Calculated properties

Formula; System; Functional; Remark; Result
the reaction Mo(NH3)F5* → MoF5* + NH3* on Mo/N-terminated β-Mo2N(001); -; harmonic transition-state theory on RPBE//rev-vdW-DF2; "the program warned about an electronic state; a lower minimum than the products' lies just after the saddle"; log10 of the backward rate constant in site⁻¹ s⁻¹ at 300 °C and unit coverages -2.6
the reaction CCHCHCHCHC* → CHCHCHC* + CHC* on Si-terminated C54-TiSi2(111); -; harmonic transition-state theory on RPBE//rev-vdW-DF2; "the surface itself rearranges; the barrier may be far too high, as the path may not begin at the reactant's lowest pose"; log10 of the backward rate constant in site⁻¹ s⁻¹ at 300 °C and unit coverages 8.0
dissociation of adsorbed Nb(CH3)3Cl into adsorbed Nb(CH3)2Cl and CH3 on the Si-terminated NbSi2(10-12) surface; -; harmonic transition-state theory on optB88-vdW//rev-vdW-DF2; "the same calculation in rev-vdW-DF2 missed its lab check on barriers; the surface itself rearranges; the path may rise further; the barrier may be too low, as DFT didn't follow the whole path; only an estimate, as no saddle converged"; log10 of the backward rate constant in site⁻¹ s⁻¹ at 300 °C and unit coverages -0.6
SiH2F* → SiHF* + H* on Ru(0001); -; harmonic transition-state theory on optB88-vdW//rev-vdW-DF2; "the same calculation in rev-vdW-DF2 missed its lab check on barriers; a bond is so stretched that an adsorbate may be little more than its pieces"; log10 of the backward rate constant in site⁻¹ s⁻¹ at 300 °C and unit coverages 11.5
the reaction Al(N(CH3)2)(acac)* → Al(acac)* + N(CH3)2* on Al-terminated θ-CuAl2(001); acac: acetylacetonate; harmonic transition-state theory on RPBE//rev-vdW-DF2; the surface itself rearranges; log10 of the backward rate constant in site⁻¹ s⁻¹ at 300 °C and unit coverages 10.3
Al(CH3)3Br* → Al(CH3)3* + Br* on Mo(110); -; harmonic transition-state theory on RPBE//rev-vdW-DF2; "the path may rise further; only an estimate, as no saddle converged; further bonds break past the saddle"; log10 of the backward rate constant in site⁻¹ s⁻¹ at 300 °C and unit coverages 7.0
reaction CuI* + Al* → AlI* + Cu* on Cu(111); -; harmonic transition-state theory on rev-vdW-DF2; "this method missed its lab check on barriers; close to its periodic image, so may depend on the cell's size"; log10 of the backward rate constant in site⁻¹ s⁻¹ at 300 °C and unit coverages 11.7
dissociation of adsorbed RuH(PF3)2 into adsorbed RuH(PF3) and PF3 on the Al-terminated RuAl(100) surface; -; harmonic transition-state theory on RPBE//rev-vdW-DF2; "an adsorbate has partly split; only an estimate, as no saddle converged"; log10 of the backward rate constant in site⁻¹ s⁻¹ at 300 °C and unit coverages -2.8
the reaction SiClOC(CH3)(CHC(CH3)(O))* → SiOC(CH3)(CHC(CH3)(O))* + Cl* on Ni/Si-terminated NiSi(111); -; harmonic transition-state theory on r2SCAN+rVV10//rev-vdW-DF2; "the same calculation in rev-vdW-DF2 missed its lab check on barriers; the surface itself rearranges"; log10 of the backward rate constant in site⁻¹ s⁻¹ at 300 °C and unit coverages 2.5
the reaction CH3N* → CH3* + N* on Si-terminated tetragonal MoSi2(112); -; harmonic transition-state theory on rev-vdW-DF2; "this method missed its lab check on barriers; the surface itself rearranges"; log10 of the backward rate constant in site⁻¹ s⁻¹ at 300 °C and unit coverages -10.0
reaction RhO(EtCp)* → Rh(EtCp)* + O* on Rh(211); -; harmonic transition-state theory on optB88-vdW//rev-vdW-DF2; "the same calculation in rev-vdW-DF2 missed its lab check on barriers; the barrier may be far too high, as the path may not begin at the reactant's lowest pose"; log10 of the backward rate constant in site⁻¹ s⁻¹ at 300 °C and unit coverages 7.9
AlH(CH3)* → Al(CH3)* + H* on Al/Rh-terminated RhAl(110); -; harmonic transition-state theory on optB88-vdW//rev-vdW-DF2; the same calculation in rev-vdW-DF2 missed its lab check on barriers; log10 of the backward rate constant in site⁻¹ s⁻¹ at 300 °C and unit coverages 12.4
the reaction Ti(CH3CH(CH2)CH3)Cl3* → TiCl3* + CH3CH(CH2)CH3* on Al-terminated Al3Ti(110); -; harmonic transition-state theory on r2SCAN+rVV10//rev-vdW-DF2; "the same calculation in rev-vdW-DF2 missed its lab check on barriers; may include the slab's own magnetism"; log10 of the backward rate constant in site⁻¹ s⁻¹ at 300 °C and unit coverages 10.3
CH3CH2CH2CH3* → CH3CH2CH2CH2* + H* on Ir(111); -; harmonic transition-state theory on RPBE//rev-vdW-DF2; -; "log10 of the backward rate constant in site⁻¹ s⁻¹ at 300 °C and unit coverages 7.3; log₁₀ of the surface reaction probability per collision from the gas phase at 300 °C -13.5"
SiCl2F2* dissociation to SiCl2F* + F* on Si-terminated PtSi(011) (cell axes ordered b < a < c); -; harmonic transition-state theory on RPBE//rev-vdW-DF2; -; "log10 of the backward rate constant in site⁻¹ s⁻¹ at 300 °C and unit coverages -6.0; log₁₀ of the surface reaction probability per collision from the gas phase at 300 °C -14.6"
the reaction AlCpI2* → AlI2* + (Cp)* on Al/Co-terminated CoAl(110); -; harmonic transition-state theory on optB88-vdW//rev-vdW-DF2; "the same calculation in rev-vdW-DF2 missed its lab check on barriers; a bond is so stretched that an adsorbate may be little more than its pieces; the barrier may be far too high, as the path may not begin at the reactant's lowest pose; only an estimate, as no saddle converged"; log10 of the backward rate constant in site⁻¹ s⁻¹ at 300 °C and unit coverages 9.4